Task: estimate the r2SCAN meta-GGA result for ScB3 (Pmma, orthorhombic).
Answer: B_0 190 GPa

Q: What does r2SCAN meta-GGA give for Ti2Ta5V2Ge3C6 (P-6m2, hexagonal)?
A: The B_0 is 222 GPa.

Q: What does DFT (PBEsol) give for Ti3P (Cmcm, orthorhombic)?
A: The B_0 is 151 GPa.

Q: What does r2SCAN meta-GGA give for Hf3InC2 (P63/mmc)?
A: The B_0 is 160 GPa.